DFT results

IrAs3 (Im-3), at 600 K
functional: DFT (r2SCAN)
median free path (heat carriers): 89 nm
median speed (heat carriers): 3.0 km/s
median lifetime (heat carriers): 27 ps

Ba3 C3 Ir1 N3 (P63/m, no. 176), evaluated at temperature T = 300 K
functional: DFT (r2SCAN)
median free path (heat carriers): 22 nm
median lifetime (heat carriers): 14 ps

Ag1 Ga1 O8 Se2 (C2/m, no. 12), evaluated at temperature T = 300 K
functional: DFT (r2SCAN)
median free path (heat carriers): 1.9 nm

rhodium(III) sulfate (R-3, no. 148), evaluated at temperature T = 300 K
functional: DFT (r2SCAN)
median free path (heat carriers): 19 nm
median speed (heat carriers): 2.8 km/s
median lifetime (heat carriers): 6.9 ps

O12 P3 Ti2 Tl1 (R-3c, no. 167), evaluated at temperature T = 300 K
functional: DFT (r2SCAN)
median free path (heat carriers): 2.7 nm
median lifetime (heat carriers): 1.1 ps

Li2C2N8·2H2O (P-1, no. 2), evaluated at temperature T = 300 K
functional: r2SCAN+rVV10
median free path (heat carriers): 28 nm
median lifetime (heat carriers): 7.5 ps

B1 I1 N2 Sr2 (P21/m, no. 11), evaluated at temperature T = 600 K
functional: DFT (r2SCAN)
median free path (heat carriers): 5.5 nm
median lifetime (heat carriers): 3.8 ps

Cu1 F6 Rh1 (R-3, no. 148), evaluated at temperature T = 600 K
functional: DFT (r2SCAN)
median free path (heat carriers): 12 nm
median speed (heat carriers): 3.2 km/s
median lifetime (heat carriers): 3.5 ps

Ba1 O8 P2 Pd1 (C2/m, no. 12), evaluated at temperature T = 300 K
functional: DFT (r2SCAN)
median free path (heat carriers): 4.8 nm
median lifetime (heat carriers): 2.1 ps

O5 S1 Sn1 (C2/c, no. 15), evaluated at temperature T = 300 K
functional: DFT (r2SCAN)
median free path (heat carriers): 14 nm
median lifetime (heat carriers): 4.8 ps

quadruple perovskite CaCu3Mn4O12, evaluated at temperature T = 300 K
functional: r2SCAN+U
median free path (heat carriers): 74 nm
median speed (heat carriers): 4.3 km/s
median lifetime (heat carriers): 16 ps

ordered SrZr0.75Ti0.25O3 (P-1, no. 2), evaluated at temperature T = 300 K
functional: DFT (r2SCAN)
median free path (heat carriers): 1.5 nm
median speed (heat carriers): 2.5 km/s
median lifetime (heat carriers): 0.77 ps

calcium scandium silicate garnet, evaluated at temperature T = 300 K
functional: DFT (r2SCAN)
median free path (heat carriers): 39 nm
median speed (heat carriers): 4.4 km/s
median lifetime (heat carriers): 7.8 ps

B1 Na1 O8 S2 (P2/c, no. 13), evaluated at temperature T = 300 K
functional: DFT (r2SCAN)
median free path (heat carriers): 3.3 nm
median lifetime (heat carriers): 1.6 ps

Mo3 O14 P2 Sr1 (P21/m, no. 11), evaluated at temperature T = 600 K
functional: r2SCAN+U
median free path (heat carriers): 5.7 nm

Al1 H4 K1 O14 P4 (P-1, no. 2), evaluated at temperature T = 300 K
functional: r2SCAN+rVV10
median free path (heat carriers): 15 nm
median lifetime (heat carriers): 4.8 ps

cesium nickel hexacyanoferrate(II) (Fm-3m, no. 225), evaluated at temperature T = 300 K
functional: DFT (r2SCAN)
median free path (heat carriers): 4.1 nm
median lifetime (heat carriers): 1.2 ps

AgCuMgF6 (P-31c), at 300 K
functional: DFT (r2SCAN)
median free path (heat carriers): 8.3 nm
median speed (heat carriers): 1.9 km/s
median lifetime (heat carriers): 4.4 ps